hydrolytic cleavage of the scandium–oxygen bond of the Sc2O3 model compound ScCl2(H2O)-OSc(OH)2(H2O) by H2O in an aqueous medium, pure-water hydrolysis, 3 explicit water molecules added by ωB97M-V/SMD//B3LYP-D4 (remark: this method missed its lab check; includes the metal's uptake of water; the metal may hold too few waters; forms with a further bridge, which can be much lower, were left out) -> Eel(reactant complex) − Eel(separated reactants) -168.9 kJ/mol, Eel(TS) − ΣE_el(isolated reactants) for Sc–O cleavage -115.3 kJ/mol, product complex (PC) electronic energy relative to infinitely separated reactants -127.5 kJ/mol